Calculated properties

With r2SCAN, we obtain for C4H10N2Se4 (P21/c) a density of electronic states g(E) within roughly 0.4 eV on either side of the Fermi level of 0.116 states/eV per atom.
Calculations on orthorhombic Ti5B6 (Cmmm) with mBEEF yield a density of electronic states g(E) within roughly 0.4 eV on either side of the Fermi level of 0.440 states/eV per atom.
With r2SCAN, we obtain for SrMg2Rh4Si4 (I-42m) (at 5 GPa) a density of electronic states g(E) within roughly 0.4 eV on either side of the Fermi level of 0.325 states/eV per atom.
With PBEsol, we obtain for monoclinic In2GaP3 (C2/m) a density of electronic states g(E) within roughly 0.4 eV on either side of the Fermi level of 0.306 states/eV per atom.
Calculations on orthorhombic Nb11W (Immm) (at 5 GPa) with r2SCAN+SOC yield a density of electronic states g(E) within roughly 0.4 eV on either side of the Fermi level of 1.246 states/eV per atom.
Calculations on Pb9SnBi2 (P4/mmm) with r2SCAN (remark: doubtful: the k-mesh, or the interpolation on it, may be too coarse) yield a density of electronic states g(E) within roughly 0.4 eV on either side of the Fermi level of 0.468 states/eV per atom.
With SG4, we obtain for monoclinic Cu8In2Sb (C2/m) a density of electronic states g(E) within roughly 0.4 eV on either side of the Fermi level of 0.261 states/eV per atom.
Calculations on orthorhombic CaTiH5 (Imma) with PBEsol yield a density of electronic states g(E) within roughly 0.4 eV on either side of the Fermi level of 0.294 states/eV per atom, an electron spin polarization in an energy window around E_F of 25.34 % and a max. atomic spin moment m_s of 0.403 Bohr magnetons.
With PBEsol, we obtain for VPd (P4/mmm) a density of electronic states g(E) within roughly 0.4 eV on either side of the Fermi level of 0.988 states/eV per atom, a G_VRH of 106.2 GPa, a VRH-averaged elastic modulus E of 275.0 GPa, a single-crystal elastic constant C11 of 439.1 GPa, a single-crystal elastic constant C12 of 74.07 GPa and a single-crystal elastic constant C13 of 154.3 GPa.
With r2SCAN-L, we obtain for orthorhombic W3VS6Te2 (Imm2) a density of electronic states g(E) within roughly 0.4 eV on either side of the Fermi level of 0.315 states/eV per atom.
With mBEEF, we obtain for UCo2Si2 (Fmmm) (+3% biaxial strain in the (001) plane) a density of electronic states g(E) within roughly 0.4 eV on either side of the Fermi level of 0.780 states/eV per atom, an electron spin polarization in an energy window around E_F of 21.21 % and a max. atomic spin moment m_s of 2.060 Bohr magnetons.
With r2SCAN+D3(BJ)-ATM, we obtain for orthorhombic Rh2ZnPdBi8 (Fmmm) a density of electronic states g(E) within roughly 0.4 eV on either side of the Fermi level of 0.363 states/eV per atom.
With HSEsol, we obtain for tetragonal Pd3Ni3GeSi5 (P4mm) a density of electronic states g(E) within roughly 0.4 eV on either side of the Fermi level of 0.219 states/eV per atom.
With N12, we obtain for TaGa2O4 (Imma) a density of electronic states g(E) within roughly 0.4 eV on either side of the Fermi level of 0.210 states/eV per atom.
With r2SCAN, we obtain for Co6HfTaTiSi6 (Fmm2) (at 5 GPa) a density of electronic states g(E) within roughly 0.4 eV on either side of the Fermi level of 0.462 states/eV per atom.
With PBEsol, we obtain for tetragonal IrRh2Pt12 (I4/m) (at 5 GPa) a density of electronic states g(E) within roughly 0.4 eV on either side of the Fermi level of 1.484 states/eV per atom.
With HSE12s, we obtain for orthorhombic V11Mo (Immm) (remark: doubtful: it relaxed to a cell whose proportions differ from the given one's by over 8%) a density of electronic states g(E) within roughly 0.4 eV on either side of the Fermi level of 0.937 states/eV per atom.
With rMS-RPBEl, we obtain for cubic ReNiSn (P-43m) a density of electronic states g(E) within roughly 0.4 eV on either side of the Fermi level of 0.975 states/eV per atom, an electron spin polarization in an energy window around E_F of 3.34 % and a max. atomic spin moment m_s of 0.395 Bohr magnetons.
Calculations on NpB2Ge (R-3m) with MVS yield a density of electronic states g(E) within roughly 0.4 eV on either side of the Fermi level of 0.557 states/eV per atom, an electron spin polarization in an energy window around E_F of 49.77 % and a max. atomic spin moment m_s of 3.623 Bohr magnetons.
With LDA, we obtain for monoclinic Al5Te6 (C2/m) (on the lattice of In5Te6) a density of electronic states g(E) within roughly 0.4 eV on either side of the Fermi level of 0.310 states/eV per atom.
Calculations on monoclinic PtPdCo6Si4 (Pm) with r2SCAN+rVV10 yield a density of electronic states g(E) within roughly 0.4 eV on either side of the Fermi level of 0.480 states/eV per atom, an electron spin polarization in an energy window around E_F of -35.83 % and a max. atomic spin moment m_s of 1.348 Bohr magnetons.
With PBEsol, we obtain for CsCoBr3 (Pm-3m) (remark: not the ground state) a density of electronic states g(E) within roughly 0.4 eV on either side of the Fermi level of 0.931 states/eV per atom, an electron spin polarization in an energy window around E_F of -71.61 %, a G_VRH of 15.22 GPa, a VRH-averaged elastic modulus E of 39.28 GPa, a max. atomic spin moment m_s of 2.107 Bohr magnetons and a Poisson's ratio (Voigt–Reuss–Hill average) of 0.290.
Calculations on hexagonal Ta2Fe3Co (P6_3/mmc) with N12 yield a density of electronic states g(E) within roughly 0.4 eV on either side of the Fermi level of 1.306 states/eV per atom, an electron spin polarization in an energy window around E_F of 3.45 % and a max. atomic spin moment m_s of 0.959 Bohr magnetons.
With PBEsol, we obtain for tetragonal WCoPt2 (I4/mmm) (spins ferromagnetic) (remark: doubtful: the average over energy may be far from the value at the Fermi level itself, and can even change the other way) a density of electronic states g(E) within roughly 0.4 eV on either side of the Fermi level of 1.057 states/eV per atom.
With PBEsol, we obtain for Ta2MnCuPt12 (I4/mmm) (-1% biaxial strain in the (001) plane) a density of electronic states g(E) within roughly 0.4 eV on either side of the Fermi level of 0.613 states/eV per atom, an electron spin polarization in an energy window around E_F of 11.91 %, a max. atomic spin moment m_s of 3.831 Bohr magnetons, an energy difference ΔE with respect to the unstrained lattice of 3.155 meV/atom and a half-trace of the in-plane stress tensor (compression negative) of -3.554 GPa.
With MGGAC, we obtain for orthorhombic Mg2ZrTaN4 (Imma) (Imma order with 46% unlike pairs) a density of electronic states g(E) within roughly 0.4 eV on either side of the Fermi level of 0.208 states/eV per atom.
With mTASK, we obtain for Ag2O (Pnma) a density of electronic states g(E) within roughly 0.4 eV on either side of the Fermi level of 0.187 states/eV per atom.
Calculations on monoclinic NiSi2P3 (Cm) (Imm2 order) with HSE06 yield a density of electronic states g(E) within roughly 0.4 eV on either side of the Fermi level of 0.153 states/eV per atom.
Calculations on rhombohedral W7Rh6 (R-3m) (on the lattice of Hf7Rh6) with r2SCAN yield a density of electronic states g(E) within roughly 0.4 eV on either side of the Fermi level of 0.895 states/eV per atom.
Calculations on cubic MoO2 (Pa-3) with LAK yield a density of electronic states g(E) within roughly 0.4 eV on either side of the Fermi level of 0.223 states/eV per atom, an electron spin polarization in an energy window around E_F of 99.86 % and a max. atomic spin moment m_s of 1.931 Bohr magnetons.
With r2SCAN, we obtain for trigonal Y2AsSb (P3m1) a density of electronic states g(E) within roughly 0.4 eV on either side of the Fermi level of 0.145 states/eV per atom and an energy relative to the P63/mmc ordering of 36.32 meV/atom.
With r2SCAN, we obtain for rhombohedral TaZr3SnO10 (R3m) a density of electronic states g(E) within roughly 0.4 eV on either side of the Fermi level of 0.132 states/eV per atom.